Compound & Space group & Case & lab value & Functional & Result \\
\hline
Zn2Al2TaN5 & P21, No. 4 & - & - & r2SCAN & density 6.21 g/cm³; energy relative to competing phases 1 meV per atom; cohesive energy 5.27 eV atom⁻¹ \\
Cs3LaCl6 & Fm-3m, No. 225 & - & - & r2SCAN & density 2.84 g/cm³; energy relative to competing phases 85 meV per atom; cohesive energy 3.81 eV atom⁻¹ \\
caesium bismuthide (Cs3Bi) & Fm-3m, No. 225 & - & density = 4.92 g/cm³ (β) & r2SCAN+rVV10 & density 5.14 g/cm³; energy relative to competing phases -106 meV per atom \\
PtI2 & R-3 & - & PtI2 (P21/c): density = 7.65 g/cm³ & r2SCAN+D4 & density 7.49 g/cm³; energy relative to competing phases 44 meV per atom \\
CsMn2P2 & I4/mmm, No. 139 & - & - & PBE & density 4.70 g/cm³; energy relative to competing phases 18 meV per atom; cohesive energy 3.59 eV atom⁻¹; electronic density of states at the Fermi level N(EF) 0.62 per eV per atom \\
Li2SrTiSe4 & Fddd & - & - & PBE & density 3.80 g/cm³; energy relative to competing phases 46 meV per atom; cohesive energy 3.94 eV atom⁻¹ \\
K5BiO5 & Cm, No. 8 & - & - & r2SCAN & density 3.70 g/cm³; cohesive energy 3.30 eV atom⁻¹ \\
Zr3MoO8 & I-42m, No. 121 & no spin & - & r2SCAN & density 6.18 g/cm³; cohesive energy 6.95 eV atom⁻¹; electronic density of states at the Fermi level N(EF) 0.85 per eV per atom \\
Li2Ga3 & I41/amd, No. 141 & - & - & r2SCAN & density 4.49 g/cm³; energy relative to competing phases 6 meV per atom; cohesive energy 2.66 eV atom⁻¹; electronic density of states at the Fermi level N(EF) 0.24 per eV per atom \\
Sc5CuAs3 & P63/mcm, No. 193 & - & - & PBE & density 5.13 g/cm³; energy relative to competing phases 98 meV per atom; cohesive energy 4.59 eV atom⁻¹; electronic density of states at the Fermi level N(EF) 0.91 per eV per atom \\
SbBrCl2 & Pnma, No. 62 & - & - & r2SCAN+rVV10 & density 3.79 g/cm³; energy relative to competing phases 2 meV per atom; cohesive energy 2.68 eV atom⁻¹ \\
CeIrAl & Pnma & - & - & r2SCAN & density 10.10 g/cm³; energy relative to competing phases -77 meV per atom; cohesive energy 5.83 eV atom⁻¹; electronic density of states at the Fermi level N(EF) 0.97 per eV per atom \\
Mn2CrO6 & P42/mnm, No. 136 & - & - & r2SCAN & density 5.16 g/cm³; energy relative to competing phases 14 meV per atom; cohesive energy 5.05 eV atom⁻¹ \\
cesium orthoborate (Cs3BO3) & C2, No. 5 & no spin & - & PBE & density 4.28 g/cm³; cohesive energy 4.37 eV atom⁻¹ \\
NaNiBO3 & C2/c, No. 15 & - & - & r2SCAN+U & density 3.98 g/cm³; energy relative to competing phases 53 meV per atom \\
K2Mn2(SO4)3 & P212121, No. 19 & - & K2Mn2(SO4)3 (manganolangbeinite, P213): density = 3.02 g/cm³ (specific gravity) & r2SCAN+U & density 3.08 g/cm³; energy relative to competing phases -18 meV per atom \\
Rb5Sn2I3 & C2, No. 5 & - & - & r2SCAN+rVV10 & density 3.59 g/cm³; energy relative to competing phases 39 meV per atom; cohesive energy 2.69 eV atom⁻¹ \\
hexagonal CsMnF3 & P63/mmc & - & - & r2SCAN+rVV10 & density 4.92 g/cm³; energy relative to competing phases -18 meV per atom; cohesive energy 4.41 eV atom⁻¹ \\
Ce2In & P63/mmc & - & - & r2SCAN & density 7.21 g/cm³; energy relative to competing phases 0 meV per atom; cohesive energy 3.86 eV atom⁻¹; electronic density of states at the Fermi level N(EF) 0.96 per eV per atom \\
KV2H5 & C2/m, No. 12 & - & - & r2SCAN & density 2.42 g/cm³; energy relative to competing phases 146 meV per atom; cohesive energy 2.91 eV atom⁻¹ \\
NaCo2InS4 & P-3m1, No. 164 & - & - & r2SCAN & density 4.05 g/cm³; cohesive energy 3.86 eV atom⁻¹ \\
SrFe2Ge2 & I4/mmm, No. 139 & - & - & PBE & density 6.16 g/cm³; energy relative to competing phases 46 meV per atom; cohesive energy 4.05 eV atom⁻¹; electronic density of states at the Fermi level N(EF) 0.48 per eV per atom \\
rock-salt lanthanum monotelluride & - & - & density = 6.68 g/cm³ (cubic, theoretical density) & PBE & density 6.48 g/cm³; cohesive energy 4.91 eV atom⁻¹; electronic density of states at the Fermi level N(EF) 0.77 per eV per atom \\
PdPtSi & P-62m, No. 189 & - & - & r2SCAN & density 12.67 g/cm³; energy relative to competing phases 13 meV per atom; cohesive energy 5.55 eV atom⁻¹; electronic density of states at the Fermi level N(EF) 0.17 per eV per atom \\